compound  space group  system  method  remark  result  experimental value
WC(001)  #63  4.5 Å film  DFT (PBE)  doubtful: it includes the strain energy of another functional's geometry  E_surf 3.42 J m⁻²  WC (P-6m2): mean surface energy = 2.8 J/m²
Al6P3As2Sb(100)  #5  6.0 Å film  DFT (PBEsol)  -  conduction band minimum below the vacuum level 5.19 eV  -
ordered Hf0.5Ti0.5Si2  #38  Ta_Hf defect, 1 in 9  DFT (PBE)  -  cell parameter a 3.615 Å; unit-cell parameter b 3.610 Å; lattice constant c 14.07 Å; average distance from the impurity site to the 10 nearest atoms 2.761 Å; ΔV/V (per-atom volumes) -0.557 %  -
Ba2CaHf3O9  #38  -  DFT-LDA  doubtful: it includes the strain energy of another functional's geometry  formation energy per atom -3.71 eV per atom  -
CdCl2-type CoCl2  R-3m  sheet, 1 layer  WC  -  magnetic moment per atom 1.00 Bohr magnetons per atom  -
TlInP2(11-20)  #160  6.4 Å film  DFT (PBE)  -  conduction band minimum below the vacuum level 4.43 eV  -
W2B  #140  neutral V_W defect, 24-atom cell, W-rich  MACE-MPA-0 (machine-learned potential)  -  formation energy E_f 2.94 eV  -
Sb2Se2Te  #160  isolated sheet, 1 layer  PET-OMAD-S+D3(BJ) (machine-learned potential)  -  energy of cleavage 0.72 J m⁻²  -
Ti3MoN2  Imm2  (010) surface, 6.2 Å film  DFT (PBEsol)  -  DOS within ~0.2 eV of EF 1.000 states/eV per atom  -
low quartz (SiO2)  -  (0001) surface, 9.1 Å film  SevenNet-l3i5 (machine-learned potential)  -  E_surf 2.19 J m⁻²  SiO2 (quartz, P3121): mean surface energy = 0.78 J/m² (powder)
LaPt2Si2(100)  #129  8.6 Å film  DFT (PBE)  -  mean NN distance 2.580 Å; slab thickness between the outermost nuclei 6.672 Å; minimum interatomic distance 2.424 Å  -
rhombohedral BN  -  isolated sheet, 4 layers  r2SCAN meta-GGA  doubtful  conduction band minimum below the vacuum level 1.43 eV  BN (cubic, F-43m): electron affinity = -0.3 eV
NbH(001)  #139  5.9 Å film  DFT (PBEsol)  -  DOS within ~0.2 eV of EF 0.993 states/eV per atom  -
zinc-blende CdSe(110)  #216  11.0 Å film  DFT (PBE)  -  conduction band minimum below the vacuum level 4.48 eV  CdSe (hexagonal, P63mc): electron affinity = 4.95 eV
AuHO2  #31  isolated sheet, 1 layer  rVV10  -  energy of cleavage 0.46 J m⁻²  -
Li3N(11-20)  #191  12.6 Å film  r2SCAN+D3(BJ)  -  ionisation energy 3.69 eV  -
V2CSi  R-3m  N substituting for C, 25% N  DFT-LDA  -  DOS within ~0.4 eV of EF 0.913 states/eV per atom  -
ordered Al0.75In0.25N  #221  -  DFT-LDA  -  cell parameter a 4.224 Å  -
RuCoNi2PtAl5  #38  -  DFT (PBE)  -  mean separation ⟨d⟩ between platinum and its 14 closest neighbors 2.761 Å  -
Al3GaN4  -  sheet  DFT (PBE)  -  conduction band minimum below the vacuum level 2.53 eV  -
rock-salt HoN(001)  -  4.8 Å film  DFT (PBEsol)  -  magnetic moment per atom 2.00 Bohr magnetons per atom  -
gray As  -  isolated sheet, 1 layer  rev-vdW-DF2  -  harmonic mean of the directional hole effective masses 0.139 m_e  -
In2GaAs2Sb  #44  -  MACE-MPA-0 (machine-learned potential)  -  V/N 29.6 Å3/atom  -
MgSc2Ga2  #127  neutral Ga_i defect, 30-atom cell, from the pure elements  DFT (PBEsol)  -  formation energy E_f 0.48 eV  -
Hf2CoCuGe2  #160  Ru_Co defect, 1 in 4  SCAN  -  computed maximum gap around the Fermi energy 0.725 eV; computed electronic gap between occupied and empty levels 0.000 eV  -
CoTi  -  thin (110)-oriented layer, about 8 Å thick  revPBE  -  DOS within ~0.2 eV of EF 0.855 states/eV per atom  -
Ba3Mn2O8  #166  -  mBJ  -  largest local spin magnetic moment μ_spin 1.399 μB  -
MoSi4C5  #156  neutral V_C defect (site 3 of 5), 40-atom cell  DFT (PBEsol)  -  average outward displacement of the defect's nearest neighbors 0.056 Å; largest displacement of a host atom 0.078 Å  -
ordered AlP0.4As0.6  #8  -  HSE03  -  computed bandgap energy 1.93 eV  -
ordered Ga0.5Al1.5O3  #8  -  DFT (PBEsol)  -  cell parameter a 11.95 Å; unit-cell parameter b 2.960 Å; lattice constant c 5.682 Å  -
CoO  -  thin (001)-oriented layer, about 12 Å thick, with Mg for the outermost Co  DFT-LDA  -  magnetic moment per atom 0.96 Bohr magnetons per atom  -
AuCuSn2  #58  -  SevenNet-l3i5 (machine-learned potential)  -  GH 17.49 GPa; Young's modulus (Voigt–Reuss–Hill average) 48.68 GPa  -